First-principles data

CsRuO3 (R-3m); DFT-HSE06; calculated energy gap 0.00 eV